{"formula": "Sn2Si", "sg": "Imma", "xc": "LDA", "remark": "doubtful: it includes the strain energy of another functional's geometry", "heat of formation [eV/atom]": 0.11}
{"formula": "GaMg6Zn", "sg": "I4/mmm, tetragonal", "xc": "r²SCAN", "calculated density [g cm⁻³]": 2.873, "average distance from each atom to its closest neighbor [angstrom]": 2.935, "lattice parameter a [angstrom]": 4.397, "length of lattice vector c [angstrom]": 16.79, "average distance from the Zn site to its 8 nearest neighbors [angstrom]": 2.877}